r2SCAN predicts that SrAg2Zn9 (R-3m) has an interband ε2 at 3 eV of 15 and an interband ε2 at 5 eV of 3.3.